First-principles data

Formula & Symmetry & Case & Functional & E_vac − E_CBM [eV] \\
\hline
3C-SiC & F-43m & (110) surface, 18.6 Å film, hydrogen-capped & rSCAN & 3.3 \\
monoclinic MgGeO₃ & C2/m, #12 & (001) slab, 11.8 Å film & DFT (LDA) & 4.9 \\